r²SCAN+rVV10 gives a free-standing (001) film of 6 cation layers cut from polar orthorhombic (Pca21) Hf0.5Zr0.5O2 (polar axis c, Hf and Zr in alternate planes, 1×2 cell, with 2 × (OH⁻ added on the positive face and H⁺ added on the negative face), doped with 1 Si for Hf per 53 Å² cell, dopants in the outermost cation layer at the polarization's negative face) (remark: not checked against measurements; includes a lasting rearrangement of the host; sensitive to the arrangement of H) a doping-induced change in the vacuum level difference (positive polar surface minus negative polar surface) of -1.35 eV. r²SCAN+rVV10 gives a vacuum-separated HfO2 (001) slab containing 6 cation planes and constructed from the non-centrosymmetric orthorhombic structure (space group Pca2_1) (polar axis c, 1×2 cell, with 2 × (OH⁻ added on the positive face and H⁺ added on the negative face), doped with 1 Al for Hf and 1 interstitial H per 52 Å² cell, dopants in the outermost cation layer at the polarization's positive face) (remark: not checked against measurements; sensitive to the arrangement of H) a doping-induced change in the vacuum level difference (positive polar surface minus negative polar surface) of -0.30 eV. PBEsol on r²SCAN+rVV10 geometries gives a vacuum-separated ZrO2 (001) slab containing 6 cation planes and constructed from the non-centrosymmetric orthorhombic structure (space group Pca2_1) (polar axis c, 1×2 cell, with 2 × (OH⁻ added on the positive face and H⁺ added on the negative face), doped with 1 Al for Zr and 1 interstitial H per 53 Å² cell, dopants in the outermost cation layer at the polarization's positive face) (remark: not checked against measurements; sensitive to the arrangement of H) a doping-induced change in the vacuum level difference (positive polar surface minus negative polar surface) of -0.25 eV. LDA on r²SCAN+rVV10 geometries gives a vacuum-separated Hf0.5Zr0.5O2 (001) slab containing 6 cation planes and constructed from the non-centrosymmetric orthorhombic structure (space group Pca2_1) (polar axis c, Hf and Zr in alternate planes, 1×2 cell, with 2 × (OH⁻ added on the positive face and H⁺ added on the negative face), doped with 1 Ge for Hf per 53 Å² cell, dopants in the middle layers) (remark: not checked against measurements; sensitive to the arrangement of H; its sign can depend on which middle layer the dopants took) a doping-induced change in the vacuum level difference (positive polar surface minus negative polar surface) of 0.44 eV.